Sr2CaNi7B2 (R-3m) / DFT-r2SCAN / V/N 14.0 Å³ per atom
MnZr3Se6 (R-3) / DFT-r2SCAN / V/N 23.4 Å³ per atom
CaCuZn₂ (Cmcm) / DFT-r2SCAN / V/N 18.4 Å³ per atom
PaUO4 (P4/mmm) / r2SCAN+U / V/N 13.7 Å³ per atom